Computed values

According to DFT (r2SCAN), Mg3ZnGa2 in Ibam, no. 72 has a ρλ along the worst axis of 21.7 ×10⁻¹⁶ Ω m². At the DFT (r2SCAN) level, NaFeVSe3 in P21/m shows an unscreened plasma frequency of 1.19 eV, an rms Fermi velocity ⟨v_F²⟩^(1/2) of 2.76 ×10⁵ m/s, an electrical resistivity times electron MFP of 107 ×10⁻¹⁶ Ω m², a ħω_p,min of 0.26 eV, a maximum plasma frequency of 1.99 eV and a product of bulk resistivity and mean free path (ρ_0λ) along the optimal axis of 40.7 ×10⁻¹⁶ Ω m². According to DFT (r2SCAN), Zr2ON2 in P1, no. 1 has a formation energy from the elements of -2.40 eV/atom. According to DFT (r2SCAN), ScCrAs2 in R-3m, no. 166 has a 400–700 nm absorption cross section per volume of a sphere in water in the small-particle limit of 13 μm²/μm³ and a 700–1350 nm absorption cross section per volume of a sphere in water in the small-particle limit of 5.3 μm²/μm³.